Formula & Functional & Energy at the lower step edge relative to the terrace [eV] \\
\hline
Ni/Hf(0001) (single adatom, B step, triangular microfacet) & PBEsol & -0.508 \\